Computed values

Formula & Case & Method & Remark & Result \\
\hline
baddeleyite-type hafnia & O vacancy, oxygen site having 3 hafnium neighbours, mean distance 2.08 Å, excess of spin-up over spin-down worth 0 μB at charge +2 and 1 μB at charge +1 & HISS & the host also self-traps holes; such values missed their lab check & vertical PL energy, valence band hole captured by the defect at q = +1 2.89 eV; Franck-Condon photoionization energy for hole release from charge +2 5.60 eV \\
single oxygen vacancy near the interface between (100)-oriented orthorhombic Hf$_{0.5}$Zr$_{0.5}$O$_2$ and the amorphous SiO$_2$ beneath it & 0.3 Å into the orthorhombic Hf0.5Zr0.5O2 from interface 1, at a site bonded to 1 Hf + 1 Si + 1 Zr & HISS & one site in one model; the same calculation in HSE06 missed its lab check & defect effective U parameter centered on charge state +1 -1.53 eV; defect effective U parameter centered on charge state 0 1.94 eV; defect effective U parameter centered on charge state -1 0.08 eV \\